Computed values

Calculations on InF (Aem2) with HSE06 yield a theoretical E_g of 1.59 eV.

Calculations on K2CdGeTe4 (I-42m, tetragonal) with HSE06 yield a theoretical E_g of 1.13 eV.

Calculations on NaCr(SO4)2 (C2/m, monoclinic) with HSE06 yield a theoretical E_g of 4.90 eV.

Calculations on Ba7RhAu4 (Cm, monoclinic) with r2SCAN yield a theoretical E_g of 0.00 eV.

Calculations on LiAgO (I4/mmm, tetragonal) with HSE06 yield a theoretical E_g of 2.39 eV.

With r2SCAN, we obtain for SrPd4SnP2 (P4/mmm, tetragonal) a theoretical E_g of 0.00 eV.

Calculations on Pt2PdGe (Fmmm, orthorhombic) with HSE06 yield a theoretical E_g of 0.00 eV.

With HSE06, we obtain for CsTlY2Se4 (P-6m2, hexagonal) a theoretical E_g of 2.23 eV.

Calculations on Na3Mn2Br8 (C2/m, monoclinic) with r2SCAN+U+rVV10 yield a theoretical E_g of 0.00 eV.

Calculations on rocksalt sodium fluoride (Fm-3m, cubic) with HSE06 yield a theoretical E_g of 8.64 eV. Experimentally, it has a band gap of 11.5 eV (approximate value).

Calculations on WNiRh6 (C2/m) with HSE06 yield a theoretical E_g of 0.00 eV.

With r2SCAN, we obtain for CrPt2Cu (P4/mmm) a theoretical E_g of 0.00 eV.

Calculations on CaLaAgTeSe2 (Cmcm, orthorhombic) with HSE06 yield a theoretical E_g of 1.79 eV.

With HSE06, we obtain for Ce5PuN6 (C2/m, monoclinic) a theoretical E_g of 0.00 eV.

With HSE06, we obtain for NiHfF6 (Fm-3m, cubic) a theoretical E_g of 6.67 eV.

With HSE06, we obtain for Hf2NbFe8Al (R3m) a theoretical E_g of 0.00 eV.

With HSE06, we obtain for La2O2Se (lanthanum oxyselenide) (I4/mmm, tetragonal) a theoretical E_g of 3.45 eV.

Calculations on Lu3TaO7 (P-1, triclinic) with HSE06 yield a theoretical E_g of 5.09 eV.

With HSE06, we obtain for Au3Al (C2/m, monoclinic) a theoretical E_g of 0.00 eV.

Calculations on BaTiF6 (barium hexafluorotitanate) (Fm-3m, cubic) with r2SCAN yield a theoretical E_g of 5.54 eV.

With GW (G0W0@r2SCAN), we obtain for alpha-zirconium nitride iodide (Pmmn, orthorhombic) a theoretical E_g of 2.79 eV.

With HSE06, we obtain for Cs2PtP2 (Cmcm, orthorhombic) a theoretical E_g of 1.50 eV.

Calculations on CaMoF6 (C2/m) with HSE06 yield a theoretical E_g of 2.28 eV.

Calculations on Cu3Ni2RhO6 (C2/m) with HSE06 yield a theoretical E_g of 0.00 eV.